Calculated properties

- SnHfSe3 in Pnma: r²SCAN+rVV10 net magnetization 0.00 μ_B/atom
- Pd2ScSb in Fm-3m: r2SCAN net magnetization 0.00 μ_B/atom
- TiGaGdO5 in Pbam: r²SCAN+U (remark: the magnetic order is undecided) net magnetization 0.00 μ_B/atom
- Cu16Zn8Ge7TeS32 in P-4: r2SCAN net magnetization 0.00 μ_B/atom
- Al2S3 in I41/amd: vdW-DF3-opt2 net magnetization 0.00 μ_B/atom
- Ruddlesden-Popper FeSr2O4: r2SCAN (remark: the magnetic order is undecided) net magnetization 0.55 μ_B/atom
- AgK in Fm-3m: r²SCAN+rVV10 net magnetization 0.00 μ_B/atom
- BaMn2P2 in I4/mmm: r2SCAN net magnetization 0.00 μ_B/atom